Task: estimate the HSE06 result for NbMoCu6 (P4/mmm) (on the lattice of NbMoAl6).
Answer: magnetic moment 0.12 μB/atom

Task: estimate the LDA (VWN) result for FePtRhGe (F-43m).
Answer: magnetic moment 0.78 μB/atom

Task: estimate the AM05+U result for rhombohedral CuScO<sub>2</sub>.
Answer: magnetic moment 0.28 μB/atom

Task: estimate the r²SCAN result for A-Gd<sub>2</sub>O<sub>3</sub> (sheared by +3.38% between the [1-100] and [0001] axes).
Answer: magnetic moment 2.80 μB/atom

Q: What does PBEsol give for Ca<sub>2</sub>Co<sub>3</sub>Au (R-3m) (+2% biaxial (10-10) strain at constant perpendicular cell length)?
A: The magnetic moment is 0.62 μB/atom.

Task: estimate the LDA result for TaMnTe<sub>4</sub> (P2/m).
Answer: magnetic moment 0.57 μB/atom

Q: What does HSE06 give for Mn2RhB2 (Cmmm)?
A: The magnetic moment is 1.57 μB/atom.

Task: estimate the LDA result for Mn<sub>2</sub>YBiO<sub>6</sub> (R3).
Answer: magnetic moment 0.79 μB/atom

Task: estimate the HSE06 result for AuMnS<sub>2</sub> (R-3m) (remark: doubtful: it relaxed to a cell whose proportions differ from the given one's by over 8%).
Answer: magnetic moment 1.00 μB/atom

Q: What does PBEsol give for Hf<sub>4</sub>CoMg (P4/mmm)?
A: The magnetic moment is 0.05 μB/atom.

Q: What does PBEsol give for WMn<sub>2</sub>Pt (P4/mmm) (+0.8% uniaxial deformation along [110])?
A: The magnetic moment is 0.47 μB/atom.

Q: What does LDA+U give for V<sub>3</sub>MoO<sub>6</sub> (R3) (remark: doubtful)?
A: The magnetic moment is 0.30 μB/atom.

Task: estimate the SCAN result for HfMnPtRh (F-43m).
Answer: magnetic moment 1.25 μB/atom

Q: What does LDA give for NbRhCo<sub>4</sub> (F-43m)?
A: The magnetic moment is 0.86 μB/atom.

Task: estimate the PBEsol result for LaMn<sub>2</sub>Ge<sub>2</sub>N (Cmmm).
Answer: magnetic moment 0.00 μB/atom

Task: estimate the r²SCAN result for TiNi<sub>2</sub>Si<sub>2</sub> (P4/mbm).
Answer: magnetic moment 0.00 μB/atom